Calculated properties

r²SCAN on HSE06 geometries gives Si on In's site next to a vacancy of P in zinc-blende InP [F-43m] (charge +1, spin 1/2, about Cs symmetry, nucleus: P with 1 Si at 2.28 Å and 3 In at 2.61 to 2.62 Å, 2.28 Å from the atom with the most spin, mean of 3 alike) a spin density integrated over the atom's Voronoi cell of 0.056 electrons.
optB88-vdW on rev-vdW-DF2 geometries predicts that an ordered monolayer of the carboxylic acid C9H18O2 (R-COOH → RCOO* + ½ H2, R = octyl) on theta-TaN(0001) terminated by Ta (remark: not checked against measurements; the uncoated surface has a lower, rebuilt form; a small difference, which magnifies errors; at one density or more, a carboxylate has bent over, and binds through its carbon too) has a ΔE_rxn per additional molecule for a coverage change from 3.84 to 4.48 nm⁻² (exothermic if negative) of -3.5 eV and a ΔE_rxn per additional molecule for a coverage change from 4.48 to 5.38 nm⁻² (exothermic if negative) of -2.3 eV.
r²SCAN + one-dimensional multiphonon theory with HSE06 coupling predicts that C on N's site next to a vacancy of N in beta-Si3N4 [P63/m] (on the N site with 3 Si neighbours at a mean 1.74 Å and the N site with 3 Si neighbours at a mean 1.74 Å, net spin 0 μB at charge -2 and 1 μB at charge -3) (remark: the pair isn't bound at some charges; the repulsion is overstated; depends on where the coupling is taken; such values missed their lab check badly, and real capture can be far faster) has an electron capture cross-section σ_n at room temperature via direct multiphonon emission, defect charge q = -2 before capture of 1.2e-24 cm².
optB88-vdW//rev-vdW-DF2 gives the reaction SiH2I2* → SiH2I* + I* on Si-terminated TaSi2(10-12) precovered with 6.5 I per nm² (cell cross-section 1.53 nm^2) (remark: the same calculation in rev-vdW-DF2 missed its lab check on clean surfaces' barriers; the barrier may be far too high, as the path may not begin at the reactant's lowest pose; the layer rearranges into a higher form than its reference, and a lower one may exist; the search may have missed a lower arrangement of the layer; any barrier to entering the layer is left out) a saddle-point energy with respect to the gaseous reactant of 1.83 eV.
HSE06 predicts that a near-interfacial V_Ge center in a GeO2-on-Ge(001) stack (0.9 Å into the Ge from interface 1, at a site bonded to 2 Ge + 2 O, Fermi level at the VBM of Ge, against Ge) (remark: one site in one model; the defect moves or rebonds away from this site; includes a wider rearrangement of the stack; not converged with the cell's size; not checked against measurements) has a formation energy, charge state 0 of 1.28 eV.
RPBE//rev-vdW-DF2 gives Al(N(CH3)2)3 adsorbed on Al/Sc-terminated Al3Sc(111) precovered with 5.4 I per nm² (2.03 nm² cell) (remark: the same calculation in rev-vdW-DF2 missed its lab check on clean surfaces; the surface itself rearranges; it binds differently on the clean surface) an adsorption energy relative to that on the clean surface (positive = destabilized) of 1.98 eV.
harmonic transition-state theory on RPBE//rev-vdW-DF2 predicts that Hf(NH3)I3(ads) → HfI3(ads) + NH3(ads) on mixed-terminated (Hf/N) HfN(100) (remark: a lower minimum than the products' lies just after the saddle) has a log₁₀(k_−1/s⁻¹), reverse step, per site with θ = 1 for each reacting adsorbate, T = 300 °C of 7.0.
transition-state theory with Eckart tunneling on PBE0-D3(BJ)//ωB97X-D3(BJ) gives the gas-phase ligand exchange MoH(O)2Cl + AlH3 → MoH2(O)2 + AlH2Cl (remark: not checked against measurements; in ωB97M-V at 300 °C it's limited by collisions, so only an upper bound; one step's saddle wasn't found in DFT; overstated, as the saddle lies below the reactants; the pair may be trapped as a complex) a log10 k at 100 °C (high-pressure limit, k in cm³ molecule⁻¹ s⁻¹) of -9.4, a log10 k at 200 °C (high-pressure limit, k in cm³ molecule⁻¹ s⁻¹) of -9.3, a log10 k at 300 °C (high-pressure limit, k in cm³ molecule⁻¹ s⁻¹) of -9.3 and a log10 k at 400 °C (high-pressure limit, k in cm³ molecule⁻¹ s⁻¹) of -9.3.
HSE06 predicts that magnesium at the aluminum position in theta-aluminum oxide (defect charge 0, S = 1/2, Al position (6 × O, d_avg = 1.93 Å), ~C1 point symmetry) (remark: HSE06, which gave the structure, may spread the hole too far) has a sum of Al atomic spin populations of -0.01 electrons, a sum of Mg atomic spin populations of 0.00 electrons and a sum of O atomic spin populations of 1.02 electrons.
harmonic transition-state theory on rev-vdW-DF2 predicts that SiH3N(C(CH3)(NCH(CH3)2))(CH(CH3)2)* → iPr-amd* + SiH3* on the Ni/Si-terminated NiSi(111) surface (iPr-amd: N,N'-diisopropylacetamidinate) (remark: this method missed its lab check on barriers; a lower, chelated state may have been missed) has a log10 of the forward rate coefficient in s⁻¹ at 200 °C of 5.2, a log10 of the forward rate coefficient in s⁻¹ at 300 °C of 6.5 and a log10 of the forward rate coefficient in s⁻¹ at 400 °C of 7.4.
ωB97X-D3(BJ) gives the transition state of the gas-phase protolysis Ti(N(CH3)2)3Cp + CH3OH → Ti(N(CH3)2)3(CH3O) + CpH (on the singlet surface) an imaginary frequency magnitude of 1209 1/cm and a net charge of the first reactant fragment from Hirshfeld population analysis of -0.02 e.
HSE06-D3(BJ)//r²SCAN+rVV10 gives the reaction O-H* + BCl3 → O-BCl2* + HCl (first ligand exchange) on hydroxylated m-HfO2(-111) with 2.3 terminal OH, 2.3 bridging OH and 2.3 H2O per nm² (slab area 1.31 nm² per cell) (remark: not checked against measurements; other bonds change too) a reaction energy after byproduct desorption, relative to the separated reactants of -1.88 eV.